CaF6Mn in #149, Mn_i^{0} center, supercell size: 24 atoms
functional: PBEsol+SOC
theoretical energy separation between the highest filled and lowest empty states: 0.000 eV